First-principles data

| Formula | Space group | Functional | Result |
|---|---|---|---|
| intermetallic YMgCuZn | F-43m, No. 216 | DFT-r2SCAN | average Y Bader charge 1.49 e; average Mg Bader charge 1.50 e; average Cu Bader charge -1.53 e; average Zn Bader charge -1.46 e |
| lanthanum chromium nickel arsenide La2CrNi3As4 | P-4m2, No. 115 | DFT-r2SCAN | average La Bader charge 1.56 e; average Cr Bader charge 0.68 e; average Ni Bader charge -0.16 e; average As Bader charge -0.83 e |
| intermetallic Pt5Ag7 | Pm, No. 6 | DFT-r2SCAN | average Pt Bader charge -0.24 e; average Ag Bader charge 0.17 e |
| chromium palladium carbide Cr2PdC | R3m, No. 160 | DFT-r2SCAN | average Cr Bader charge 1.13 e; average Pd Bader charge -0.67 e; average C Bader charge -1.59 e |